Simulation summary

1. ZrSi2 [C2/c], Co substituting for Si (next to 2 Si and 6 Zr), 1 in 20: PBEsol+DMFT largest persistent d-electron local moment in the paramagnet 0.948 μ_B, largest unscreened (instantaneous) d-shell local moment 1.574 μ_B
2. Y₅GeTe₄(001) slab [#87], 6.0 Å thick: HSEsol (remark: doubtful: it includes the strain energy of another functional's geometry) surface energy σ 0.54 J/m²
3. Mg₄RhPd₂Au [#166], neutral Mg antisite on the Rh site (MgRh), supercell size: 32 atoms, reference: pure elements: GGA-PBEsol (remark: doubtful) formation energy 0.92 eV
4. Ni₂Si(100) slab [#129], 11.9 Å thick: HSE03 calculated Eg 0.00 eV; vs lab value: bulk Ni2Si (Pnma): band gap 0 eV (metallic, no gap)
5. ZrMnGa5 [P4/mmm], Al substituting for Ga (12-fold site), 1 in 20: GGA-PBEsol (remark: doubtful) total magnetization of the cell 4.28 μ_B, maximum site-projected spin moment 1.184 μ_B
6. Mg₃Sn₂ZnO₆ [#6], Sb dopant on a Sn site (SbSn) (site 1 of 2), 1 out of 4: rVV10 substitutional energy 1.30 eV
7. Ni₅AsTe₂ [#139], 2D slab, 1L nanosheet: r²SCAN+rVV10 vacuum work function 4.27 eV
8. Ru2Co3Ni2 [Cm]: GGA-PBEsol cell parameter a 7.935 Å, lattice constant b 3.551 Å, c-axis lattice parameter 5.615 Å, crystallographic density Dx 10.53 g/cm3, mean nearest-neighbor separation 2.471 Å, ∠(a, c) of the conventional cell 98.16 degrees
9. La₂TaNbO₈ [#8]: GGA-PBEsol (remark: doubtful) orientationally averaged effective hole mass (harmonic average) 2.358 m_0
10. Sr₂ZnIn₂ [#12]: BEEF-vdW DOS within ~0.4 eV of EF 0.677 states/eV per atom
11. Nb₄AlC₂ [#63]: HSE03 DOS within ~0.4 eV of EF 0.361 states/eV per atom
12. ScRh₄Ga₃ [#166], neutral vacant Ga site (VGa) (14-fold site), supercell of 32 atoms: GGA-PBEsol DOS within ~0.4 eV of EF 0.240 states/eV per atom
13. Rb2PdF3Br [Amm2]: GGA-PBEsol calculated maximum bandgap in the neighbourhood of the Fermi energy 1.702 eV, calculated HOMO-LUMO gap 1.375 eV
14. Sc₆AsP₂Sb₂Bi [#12]: GGA-PBEsol DOS within ~0.4 eV of EF 0.312 states/eV per atom, ΔE_mix vs. C2/m Sc₆As₃Sb₂Bi and C2/m Sc₆P₃Sb₂Bi 3.877 meV atom⁻¹
15. In3Al4P6As [Cm]: DD-r²SCANH calculated maximum bandgap in the neighbourhood of the Fermi energy 2.469 eV, calculated HOMO-LUMO gap 2.469 eV
16. CrAg₈ [#139], neutral vacant Ag site (VAg) (next to 10 Ag and 2 Cr), supercell of 27 atoms: LDA DOS within ~0.4 eV of EF 0.327 states/eV per atom, total magnetization of the cell 13.53 μ_B, maximum site-projected spin moment 4.181 μ_B
17. ScTaCo2Bi2 [Pmn21], (100) surface, 8.6 Å film: HSE06 IP 4.36 eV
18. SrNi₄O₈ [#166], Mg dopant on a Ni site (MgNi) (site 1 of 2), doped with 6.25% magnesium: rMS-RPBEl DOS within ~0.4 eV of EF 0.442 states/eV per atom, spin polarization near the Fermi level 59.92 %, total magnetization of the cell 5.999 μ_B, maximum site-projected spin moment 1.152 μ_B
19. LaRuZn [P-62m]: r²SCAN+rVV10+SOC DOS within ~0.2 eV of EF 0.592 states/eV per atom
20. Sc₄Sb₃S [#65]: r²SCAN atomic volume 23.5 A^3/atom
21. Co2Ge3, (010) film, about 10 Å thick, with Si for the outermost Ge: HSE06 calculated Eg 0.00 eV
22. IrAuSn₄ [#123]: GGA-PBEsol incompressibility 98 GPa
23. face-centered cubic Rh, Ru on a lattice site (RuRh), 1 out of 27: r²SCAN substitutional energy -0.05 eV
24. Mg7In2 [P-31m]: MACE-MPA-0 (machine-learned potential) lowest optical phonon frequency at Γ (imaginary shown as negative) 62.69 cm⁻¹